Computed values

Task: estimate the r2SCAN ΔSCF on r2SCAN+rVV10 geometries result for a surface Al atom (bonded to 5 O, and to F of the adsorbate; 2.1 Å below the adsorbate-free surface's top heavy atom) beside intact adsorbed CH2F2 on Al₂O₃ (amorphous, 7.2 surface OH per nm²) (surface coverage 0.90 nm⁻²) (remark: its lab check passed, but had no case like this; one small patch, and a learned potential made the glass; the surface is metastable, as it has a lower form; its calibration, in a metal, may not carry over).
Answer: Al 2p3/2 XPS peak position on a binding-energy scale zeroed at the adsorbate-free surface's vacuum level and calibrated with one measured line 80.11 eV